Calculated properties

| crystal | space group | functional | energy of formation [eV per atom] |
|---|---|---|---|
| zirconium nickel nitride (Zr₃NiN) | No. 63 | DFT-r2SCAN | -1.05 |
| rubidium plutonium fluoride (Rb₃PuF₆) | No. 14 | DFT-r2SCAN | -3.40 |
| Mn₂Pd₅Au intermetallic | No. 55 | DFT-r2SCAN | -0.38 |
| C₃₀H₂₆Cu₃N₄O₁₀ | No. 2 | r2SCAN+rVV10 | -0.22 |
| cobalt rhodium germanide (CoRh₄Ge₂) | No. 166 | DFT-r2SCAN | -0.36 |
| TaPtCuZn intermetallic | No. 216 | DFT-r2SCAN | -0.34 |
| La3Y | Cmmm | DFT-r2SCAN | 0.02 |
| BiAmV2O8 | I-4m2 | DFT-r2SCAN | -2.56 |
| Br2 Hf1 I4 Rb2 | No. 139 | r2SCAN+rVV10 | -1.54 |
| Ba3IrIn2 | C2/c | DFT-r2SCAN | -0.40 |
| Li4 O6 Ru1 Si1 | No. 5 | DFT-r2SCAN | -2.17 |
| Rh₅AuIn₄ intermetallic | No. 123 | DFT-r2SCAN | -0.39 |
| strontium iron iridium oxide (Sr₄FeIrO₈) | No. 65 | r2SCAN+U | -2.44 |
| V6Cr5Mn | Immm | DFT-r2SCAN | -0.02 |
| Ac1 H1 O5 Pu1 | No. 15 | DFT-r2SCAN | -2.70 |
| Cr1 Hg3 O4 S2 | No. 14 | DFT-r2SCAN | -0.96 |
| ErAgPb intermetallic | No. 189 | DFT-r2SCAN | -0.46 |
| PbMn2O6 | P-31m | r2SCAN+U | -1.61 |
| C₂H₂N₁₀Rb₂ | No. 14 | r2SCAN+rVV10 | -0.10 |
| Mn₂₄Ni₅ intermetallic | No. 5 | DFT-r2SCAN | 0.05 |
| strontium samarium plutonium nitride (Sr₃Sm₂PuN₆) | No. 12 | DFT-r2SCAN | -1.28 |
| Mg₃AuBi intermetallic | No. 11 | DFT-r2SCAN | -0.35 |
| nickel cobalt telluride (NiCo₂Te₄) | No. 227 | DFT-r2SCAN | -0.18 |
| thallium calcium chloride (TlCaCl₃) | No. 63 | r2SCAN+rVV10 | -2.19 |